PET-OMAD-S (machine-learned potential) run on Ge7SbSSe6Te (P1), middle pair (remark: doubtful: it includes the strain energy of another functional's geometry) finished: interaction energy of the pair (negative for attraction) = 0.419 eV